Calculated properties

[PBE] In3NSb2 (space group Immm), on the lattice of In3NAs2: calculated band gap = 0.0 eV
[vdW-DF-cx] Ta4TiZrSi12 (space group P2) (remark: doubtful: it includes the strain energy of another functional's geometry): energy of formation = -0.6 eV/atom
[PET-OMAD-S (machine-learned potential)] TiNbCl6 (space group Fm-3m), at 1 GPa: volume = 27 Å³/atom
[r2SCAN] TlGeI3 (space group R3m): volume = 44 Å³/atom
[LDA] Pt3CoSiGe3 (space group Pm) (remark: doubtful: it includes the strain energy of another functional's geometry): energy of formation = -0.5 eV/atom
[WC] chalcopyrite AgGaS2 (space group I-42d), started as Cc: energy relative to the I-42d structure = 0.000 meV/atom
[PBEsol] NbTaP2 (space group Imm2), -1% uniaxial strain along [010]: energy relative to the unstrained cell = 1.397 meV/atom, uniaxial stress, positive in tension = -2.823 GPa
[PBE] NiCo3Si8 (space group C2/m): density of states within about 0.4 eV of the Fermi level = 0.277 states/eV per atom
[HSE06] AlGaIn2As4 (space group Pmm2), +3.6% shear strain between [100] and [001]: calculated smallest direct gap = 0.769 eV
[PET-OMAD-S (machine-learned potential)] Al4In2NSb5 (space group P3m1): lowest optical phonon at the zone centre (negative if imaginary) = -204.6 cm⁻¹
[LDA] Ge2In2STe4 (space group Cm): density of states within about 0.2 eV of the Fermi level = 0.130 states/eV per atom
[PBE+D3(BJ)] Ga2SeS (space group P-6m2): lowest optical phonon at the zone centre (negative if imaginary) = 20.66 cm⁻¹